Ir (iridium) (space group Fm-3m), randomly distributed As_Ir substitutional defects, defect-to-lattice-site ratio 12.0:100 by r²SCAN on PBEsol geometries -> DOS at E_F 0.88 states/(eV atom)
TiSi2 (titanium disilicide) (space group Fddd), randomly distributed Al_Si substitutional defects, defect-to-lattice-site ratio 11.9:100, corresponding to 18% of the silicon positions by DFT (PBEsol) -> DOS at E_F 0.50 states/(eV atom)